Computed values

When K4Hf5O12 in P-3m1 is calculated with G0W0@r2SCAN, before the exciton, the calculated Eg (G0W0, no excitonic correction) is 5.39 eV.